DFT results

When NbWS3Te (P3m1) is calculated with HSE06+D3(BJ), the bulk elastic modulus is 71 GPa. We ran DFT (PBEsol) on K3Sb (P63/mmc) and found that its bulk elastic modulus is 13 GPa. We ran optB88-vdW on BiCuSn (P6$_{3}$mc) and found that its bulk elastic modulus is 49 GPa. When Ga3Al3P5As (P3m1) is calculated with DFT (PBEsol), the bulk elastic modulus is 83 GPa. We ran MACE-MPA-0 (machine-learned potential) on Ti4N2PAs (P-6m2) and found that its bulk elastic modulus is 212 GPa. We ran hybrid DFT (HSE06) on CdGa$_{3}$Rh$_{2}$ (Fmmm) and found that its bulk elastic modulus is 123 GPa. We ran DFT (PBEsol) on CuGaHf$_{4}$ (I422) and found that its bulk elastic modulus is 128 GPa. We ran DFT (PBEsol) on COV$_{2}$ (P4/mmm) (remark: not the ground state) and found that its bulk elastic modulus is 282 GPa. When AsPS$_{4}$Y$_{6}$ (C2/m) is calculated with DFT (PBEsol), the bulk elastic modulus is 96 GPa. When GaLuNi$_{4}$ (F$\bar{4}$3m) is calculated with hybrid DFT (HSE06), the bulk elastic modulus is 154 GPa. We ran DFT (PBEsol) on As$_{2}$Ga$_{5}$PSb$_{2}$ (Imm2) and found that its bulk elastic modulus is 63 GPa. We ran DFT (r2SCAN) on A15 Mo$_{3}$Sn and found that its bulk elastic modulus is 231 GPa.